Calculated properties

Zr2ON2 in C2/m was studied in HSE06, where its theoretical band gap equals 2.88 eV.

Within r2SCAN, gamma-yttrium pyrosilicate is found to have a theoretical band gap of 5.62 eV.

Within HSE06, Zr5CaBa4O15 in P4/mmm is found to have a theoretical band gap of 4.65 eV.

Within HSE06, Bi3LuO6 in R-3 is found to have a theoretical band gap of 3.61 eV.